Calculated properties

[HSE06] KLuO2 in R-3m, no. 166: calculated band gap = 5.55 eV